[Ce(CH4N2O)(H2O)7]³⁺(aq) (dodecahedral, doublet, ligand bound by 1 carbonyl O; ligand, in any protonation state: urea) was studied in B3LYP-D4/C-PCM with 12 explicit outer waters, where its mean bond length from Ce to the ligand's carbonyl O equals 2.473 Å, its mean bond length from Ce to water equals 2.580 Å, its number of hydrogen bonds donated to the outer waters equals 12 and its number of hydrogen bonds accepted from the outer waters equals 3.